{"compound": "BaAg2Au2", "space_group": "I4/mmm, #139", "method": "r2SCAN", "mean Bader basin volume V_Bader of Ba [Å^3]": 26.1, "mean Bader basin volume V_Bader of Ag [Å^3]": 21.4, "mean Bader basin volume V_Bader of Au [Å^3]": 26.1}